| Crystal | Space group | Theory | Remark | Result |
|---|---|---|---|---|
| Y2Ni2In | Immm | hybrid DFT (HSE06) | - | D(E) averaged from about 0.2 eV below to about 0.2 eV above E$_{F}$ 0.497 states/eV per atom |
| TaNb$_{4}$N$_{5}$ (tantalum niobium nitride) | P-6m2 | DFT-PBEsol | - | formation energy -1.33 eV/atom |
| In4P2BiSb | P3m1 | DFT-PBEsol | - | single-crystal elastic constant C44 16.40 GPa; Poisson's ratio ν$_{H}$ in the Hill approximation 0.308; longitudinal sound speed in the polycrystalline material 3.643 km s⁻¹; speed of sound (shear waves, polycrystal) 1.918 km s⁻¹; Debye temperature derived from elastic moduli 204.4 K |
| Sr$_{2}$TeF$_{2}$ | I4/mmm | PET-MAD-S 1.6 (machine-learned potential) | - | bulk elastic modulus 52 GPa |
| Ti$_{4}$W$_{5}$ intermetallic | P-3m1 | hybrid DFT (HSE06) | - | formation energy 0.09 eV/atom |
| HfNb$_{3}$PdIn intermetallic | P1 | PET-OMat-S (machine-learned potential) | - | bulk elastic modulus 133 GPa |
| SrSbAs | P3m1 | hybrid DFT (HSE06) | doubtful: it includes the strain energy of another functional's geometry | formation energy -0.61 eV/atom |
| Hg$_{2}$AtBr$_{3}$ | Cm | rVV10 | - | mean atomic volume 34.3 Å³ per atom |